Computed values

| Crystal | Symmetry | System | Theory | Root-mean-square displacement of La along one axis at 298 K by r2SCAN [Å] |
|---|---|---|---|---|
| LaAu3In4 | #123 | element: La | r2SCAN, harmonic | 0.120 |